Simulation summary

According to WC+SOC, a S-for-Se substitution (next to 4 Ca and 2 Y) in YCaSe2 (#123) (S doping level: 25%) has a density of states within about 0.4 eV of the Fermi level of 0.316 states/eV per atom.

At the DFT-HSE06 level, the (001) face of CuPd2 (#139) (11.0 Å thick) shows a calculated band gap of 0.00 eV.